DFT results

| compound | space group | measured | functional | result |
|---|---|---|---|---|
| Hf6Sc5N12 | C2/m, #12 | - | DFT (r2SCAN) | crystallographic density Dx 8.84 g/cm^3; decomposition energy ΔEd (compound minus competing phases) 27 meV/atom; atomisation energy per atom 7.07 eV/atom; density of states at the Fermi energy 0.17 per eV per atom |
| Hf2NaN3 | P-3m1, #164 | - | DFT (r2SCAN) | crystallographic density Dx 9.28 g/cm^3; decomposition energy ΔEd (compound minus competing phases) -146 meV/atom; atomisation energy per atom 6.36 eV/atom |
| δ-TaN | Fm-3m | density 15.6 g/cm³ (δ, fcc); TaN (hexagonal, P-62m): cohesive energy 7.8 eV per atom (atomization enthalpy at 298 K, thermochemical cycle) | DFT (r2SCAN) | crystallographic density Dx 15.24 g/cm^3; atomisation energy per atom 7.33 eV/atom; density of states at the Fermi energy 0.365 per eV per atom |
| GaPtSe | P2_1/c, #14 | - | DFT (r2SCAN) | crystallographic density Dx 10.14 g/cm^3; decomposition energy ΔEd (compound minus competing phases) 2 meV/atom; atomisation energy per atom 4.32 eV/atom |
| Al2Hg3Mg2Li2S9 | Cm, #8 | - | r2SCAN+rVV10 | crystallographic density Dx 4.21 g/cm^3; decomposition energy ΔEd (compound minus competing phases) 49 meV/atom; atomisation energy per atom 3.52 eV/atom |
| HfGaSe3 | R3m, #160 | - | r2SCAN+rVV10 | crystallographic density Dx 6.73 g/cm^3; decomposition energy ΔEd (compound minus competing phases) 157 meV/atom; atomisation energy per atom 4.61 eV/atom; density of states at the Fermi energy 0.49 per eV per atom |
| LiZn7V7O28S | P1, #1 | - | DFT-PBEsol | crystallographic density Dx 4.09 g/cm^3; decomposition energy ΔEd (compound minus competing phases) 27 meV/atom |
| NiPSe | Pbcn, #60 | - | r2SCAN+rVV10 | crystallographic density Dx 5.46 g/cm^3; decomposition energy ΔEd (compound minus competing phases) 46 meV/atom; atomisation energy per atom 4.07 eV/atom |
| Sc2MgO4 | Fd-3m, #227 | - | DFT (r2SCAN) | crystallographic density Dx 3.54 g/cm^3; decomposition energy ΔEd (compound minus competing phases) 45 meV/atom; atomisation energy per atom 6.58 eV/atom |
| Pb2SnGeTe4 | Pm | - | r2SCAN+rVV10 | crystallographic density Dx 7.25 g/cm^3; atomisation energy per atom 3.25 eV/atom |
| Hf2SnB3 | P-3m1 | - | DFT (r2SCAN) | crystallographic density Dx 10.74 g/cm^3; decomposition energy ΔEd (compound minus competing phases) 61 meV/atom; atomisation energy per atom 6.57 eV/atom; density of states at the Fermi energy 0.15 per eV per atom |
| Zr3O3N2 | Cc, #9 | - | DFT (r2SCAN) | crystallographic density Dx 5.02 g/cm^3; atomisation energy per atom 7.26 eV/atom |
| Pd9Se8 | Fm-3m, #225 | - | DFT (r2SCAN) | crystallographic density Dx 7.39 g/cm^3; decomposition energy ΔEd (compound minus competing phases) 181 meV/atom; density of states at the Fermi energy 1.05 per eV per atom |
| TaCoSr2O6 | P6_3/mmc, #194 | - | DFT (r2SCAN) | crystallographic density Dx 6.98 g/cm^3; decomposition energy ΔEd (compound minus competing phases) -24 meV/atom; atomisation energy per atom 6.17 eV/atom |
| Cd2SbBr2 | P21 | - | r2SCAN+D4 | crystallographic density Dx 5.33 g/cm^3; decomposition energy ΔEd (compound minus competing phases) 10 meV/atom |
| HfMgLu2Te6 | P-31m, #162 | - | r2SCAN+rVV10 | crystallographic density Dx 7.12 g/cm^3; decomposition energy ΔEd (compound minus competing phases) 37 meV/atom; atomisation energy per atom 4.51 eV/atom |
| Ag6GeO8S | I4_1/amd, #141 | - | DFT (r2SCAN) | crystallographic density Dx 6.55 g/cm^3; decomposition energy ΔEd (compound minus competing phases) -15 meV/atom; atomisation energy per atom 3.78 eV/atom; density of states at the Fermi energy 0.02 per eV per atom |
| Ru2MnTa | Fm-3m, #225 | - | DFT (r2SCAN) | crystallographic density Dx 12.32 g/cm^3; decomposition energy ΔEd (compound minus competing phases) -44 meV/atom; atomisation energy per atom 6.32 eV/atom; density of states at the Fermi energy 0.81 per eV per atom |
| SnSi2O6 | C2, #5 | - | DFT (r2SCAN) | crystallographic density Dx 3.56 g/cm^3; decomposition energy ΔEd (compound minus competing phases) 147 meV/atom; atomisation energy per atom 5.78 eV/atom |
| PaP2 | P4/nmm | - | DFT (r2SCAN) | crystallographic density Dx 8.29 g/cm^3; decomposition energy ΔEd (compound minus competing phases) 6 meV/atom; atomisation energy per atom 5.54 eV/atom; density of states at the Fermi energy 0.54 per eV per atom |
| ordered GeSe1.5S0.5 | C2, #5 | - | r2SCAN+rVV10 | crystallographic density Dx 4.39 g/cm^3; decomposition energy ΔEd (compound minus competing phases) -1 meV/atom; atomisation energy per atom 3.53 eV/atom |
| Sr4Ti3GeO12 | R-3m | - | DFT (r2SCAN) | crystallographic density Dx 5.40 g/cm^3; decomposition energy ΔEd (compound minus competing phases) 4 meV/atom; atomisation energy per atom 6.18 eV/atom |
| Ga3Ge2As3 | I2_13, #199 | - | r2SCAN+rVV10 | crystallographic density Dx 5.30 g/cm^3; decomposition energy ΔEd (compound minus competing phases) 84 meV/atom; atomisation energy per atom 3.55 eV/atom |
| Bi24Cu7FeO48 | C2 | - | r2SCAN+U | crystallographic density Dx 8.50 g/cm^3 |